Simulation summary

r2SCAN+rVV10 run on amorphous Si3N4 with 4.3×10¹⁴ cm⁻² NH2 and 4.3×10¹⁴ cm⁻² NH, inhibitor layer of CF3C2H4SH (bound by CF3C2H4SH + NH2* → C3H4SF3* + NH3), supercell area 1.16 nm², surface density 0.9 molecules per nm² (remark: one patch of a glass that a learned potential made; the slab has a lower form; this layer may not form) finished: average S-Si bond length to the surface = 2.18 Å, mean net Bader charge of the largest adsorbed fragment per molecule = -0.75 e, change in cell dipole moment relative to the uninhibited surface, positive with the positive end outward = -0.36 e Å